Simulation summary

At the GGA-PBE level, double perovskite Ca2NiOsO6 shows a mass per unit volume of 6.13 g/cm^3, an energy relative to the most stable decomposition products of 13 meV/atom, an energy of cohesion of 5.39 eV/atom and an electronic density of states at the Fermi level N(E_F) of 0.45 per eV per atom.
According to r2SCAN+rVV10, CaAgBi (P63mc) has a mass per unit volume of 7.57 g/cm^3, an energy relative to the most stable decomposition products of -25 meV/atom and an energy of cohesion of 3.29 eV/atom.
According to r²SCAN, Th2S3-type Ti2O3 (Pnma) has a mass per unit volume of 5.31 g/cm^3, an energy relative to the most stable decomposition products of -21 meV/atom and an energy of cohesion of 6.74 eV/atom. Experimentally, Ti2O3 (R-3c) has a density of 4.486 g/cm³ (298 K) and a cohesive energy of 6.641 eV per atom (heats of formation).
At the r2SCAN+rVV10 level, RaPdF4 (P42/mmc) shows a mass per unit volume of 5.29 g/cm^3, an energy relative to the most stable decomposition products of 67 meV/atom and an energy of cohesion of 4.34 eV/atom.
At the r²SCAN level, HfTaRh4B4 (P1) shows a mass per unit volume of 11.75 g/cm^3, an energy relative to the most stable decomposition products of 18 meV/atom, an energy of cohesion of 6.80 eV/atom and an electronic density of states at the Fermi level N(E_F) of 0.34 per eV per atom.
According to r²SCAN, Rh2OsO6 (P42/mnm) has a mass per unit volume of 8.65 g/cm^3, an energy of cohesion of 5.10 eV/atom and an electronic density of states at the Fermi level N(E_F) of 0.18 per eV per atom.
According to r²SCAN, KZnP (P63/mmc) has a mass per unit volume of 3.10 g/cm^3, an energy relative to the most stable decomposition products of -106 meV/atom and an energy of cohesion of 2.50 eV/atom.
According to r²SCAN, KZn4As3 (P4/mmm) has a mass per unit volume of 5.01 g/cm^3 and an energy of cohesion of 2.30 eV/atom.
According to r2SCAN+rVV10, Mg2RhH5 (P4/nmm) has a mass per unit volume of 3.68 g/cm^3, an energy relative to the most stable decomposition products of -45 meV/atom and an energy of cohesion of 3.03 eV/atom.
According to r2SCAN+rVV10, ZnIn2S4 (P21/m) has a mass per unit volume of 4.39 g/cm^3 and an energy of cohesion of 3.58 eV/atom. In experiments on ZnIn2S4 ((III)a layered polytype, R3m), the density is 4.42 g/cm³.
At the r2SCAN+rVV10 level, TlReOCl5 (Ama2) shows a mass per unit volume of 4.63 g/cm^3 and an energy of cohesion of 3.58 eV/atom.
According to r2SCAN+rVV10, Tl3InCl6 (Fm-3m) has a mass per unit volume of 4.91 g/cm^3, an energy relative to the most stable decomposition products of 112 meV/atom and an energy of cohesion of 3.00 eV/atom.
According to r2SCAN+rVV10, K2AgAuBr6 (P21/c) has a mass per unit volume of 4.65 g/cm^3, an energy relative to the most stable decomposition products of 4 meV/atom and an energy of cohesion of 2.75 eV/atom.
At the GGA-PBE level, B27 FeB shows a mass per unit volume of 6.96 g/cm^3, an energy relative to the most stable decomposition products of 9 meV/atom, an energy of cohesion of 5.96 eV/atom and an electronic density of states at the Fermi level N(E_F) of 0.83 per eV per atom. Measurements on it find a density of 6.75 g/cm³.
At the r²SCAN level, BaMg2(BO3)2 (Fddd) shows a mass per unit volume of 3.34 g/cm^3 and an energy of cohesion of 6.04 eV/atom.
At the GGA-PBEsol level, K3Rh6Ge2Sb4 (I4/mmm) shows a mass per unit volume of 6.56 g/cm^3 and an electronic density of states at the Fermi level N(E_F) of 0.28 per eV per atom.
At the r2SCAN+rVV10 level, Ho3SbS6 (R3) shows a mass per unit volume of 5.43 g/cm^3 and an energy relative to the most stable decomposition products of 56 meV/atom.
At the r²SCAN level, Ba2GaSi3 (Pmm2) shows a mass per unit volume of 4.59 g/cm^3, an energy relative to the most stable decomposition products of 22 meV/atom, an energy of cohesion of 3.97 eV/atom and an electronic density of states at the Fermi level N(E_F) of 0.42 per eV per atom.
At the r2SCAN+rVV10 level, LiEuF3 (P63/mmc) shows a mass per unit volume of 4.94 g/cm^3, an energy relative to the most stable decomposition products of 114 meV/atom, an energy of cohesion of 4.99 eV/atom and an electronic density of states at the Fermi level N(E_F) of 0.08 per eV per atom.
At the r2SCAN+rVV10 level, PtAu2I2Cl2 (P-1) shows a mass per unit volume of 7.85 g/cm^3 and an energy of cohesion of 2.98 eV/atom.
According to r²SCAN, MnFe2S4 (Fd-3m) has a mass per unit volume of 3.82 g/cm^3, an energy relative to the most stable decomposition products of 48 meV/atom, an energy of cohesion of 4.14 eV/atom and an electronic density of states at the Fermi level N(E_F) of 0.10 per eV per atom.
At the r2SCAN+rVV10 level, Bi3Ni6S5 (Cm) shows a mass per unit volume of 7.89 g/cm^3, an energy relative to the most stable decomposition products of 62 meV/atom, an energy of cohesion of 4.07 eV/atom and an electronic density of states at the Fermi level N(E_F) of 0.45 per eV per atom.
According to r2SCAN+rVV10, Rb3Mn2P2Cl (I4mm) has a mass per unit volume of 3.40 g/cm^3, an energy relative to the most stable decomposition products of 43 meV/atom and an energy of cohesion of 3.25 eV/atom.
At the r²SCAN level, Ta2VO4 (Pnnm) shows a mass per unit volume of 9.90 g/cm^3, an energy relative to the most stable decomposition products of 83 meV/atom and an energy of cohesion of 7.04 eV/atom.